DFT results

| formula | space group | case | theory | remark | result |
|---|---|---|---|---|---|
| Li6TaBiO8 | Fmm2 | -1% uniaxial strain along [010] | r²SCAN | doubtful | harmonic mean of the directional hole effective masses 2.641 m_e |
| Sn3W2S2Se8 | No. 156 | - | TASK | - | N(E) within ~0.4 eV of EF 0.224 states/eV per atom |
| ZrSiC2 | No. 186 | - | PET-OMat-S (machine-learned potential) | - | heat of formation 0.0 eV atom⁻¹ |
| PbSnLi8O8 | No. 38 | - | r²SCAN | - | me* 0.60 m_e |
| BiAuMg | No. 194 | - | r²SCAN | - | average volume per atom 23 Å³/atom |
| CoLaGe3 | No. 107 | - | LDA (VWN) | - | N(E) within ~0.2 eV of EF 0.376 states/eV per atom |
| Ca2LiGe3Al4 | No. 115 | - | MACE-MPA-0 (machine-learned potential) | - | lowest optical-branch frequency at the BZ center (negative for an imaginary mode) 38.07 1/cm |
| Tl3AgNa2S6 | No. 12 | +0.75% equibiaxial strain in (001) | HSE | - | calculated bandgap energy 1.0 eV |
| SnCaS3 | No. 221 | under 12 GPa | vdW-DF-cx | - | Poisson's ratio (Voigt–Reuss–Hill average) 0.343; polycrystalline longitudinal sound velocity 6.422 km/s; transverse sound velocity vt of the polycrystalline aggregate 3.136 km/s; θD from elastic constants 375.1 K |
| Mo5NbTi4 | No. 123 | - | TPSS | - | N(E) within ~0.2 eV of EF 1.504 states/eV per atom |
| FeRh2Se6 | No. 12 | - | optPBE-vdW | doubtful: the average over energy may be far from the value at the Fermi level itself, and can even change the other way | N(E) within ~0.2 eV of EF 0.331 states/eV per atom |
| Zn2SnGeN4 | Pmn21 | - | r²SCAN | - | average volume per atom 12 Å³/atom |
| Zn2AsN3 | Cmc21 | - | HSE | - | calculated bandgap energy 3.0 eV |
| Al2Te2S3 | C2/m | - | r²SCANh | - | calculated bandgap energy 1.4 eV |
| HgCaGe | No. 194 | - | LDA (VWN) | - | N(E) within ~0.2 eV of EF 0.175 states/eV per atom |
| Pd2CoTi2Si4 | No. 164 | uniaxially strained by +1.6% along [11-20], zero transverse strain | GGA-PBEsol | - | N(E) within ~0.2 eV of EF 0.600 states/eV per atom; E(ε) − E(0) 2.416 meV atom⁻¹; uniaxial stress (tension positive) 3.689 GPa |
| Nb2ZrCaO8 | No. 119 | +4.5% shear deformation between [110] and [001] | r²SCAN | - | median energy of optical excitations 8.105 eV; E(ε) − E(0) 2.156 meV atom⁻¹; shear stress τ 1.139 GPa |
| VCsAs2O7 | No. 5 | - | CAM-B3LYP | - | largest atomic spin magnetic moment 1.861 μ_B |
| SiSn | No. 82 | +0.8% equibiaxial strain in (001) | DFT-LDA | - | calculated bandgap energy 0.4 eV |
| AgZrHfMg | No. 99 | - | TM | - | calculated bandgap energy 0.0 eV |
| MgCaGe | No. 189 | +0.8% [0001] uniaxial strain | HSE | - | calculated bandgap energy 0.3 eV |
| V3TaTi2C4 | No. 164 | - | HSE | - | calculated bandgap energy 0.0 eV |
| ScZr3S4 | No. 221 | - | WC | - | N(E) within ~0.4 eV of EF 0.644 states/eV per atom |
| Ta4Te5S3 | Cm | - | HSE | - | calculated bandgap energy 0.0 eV |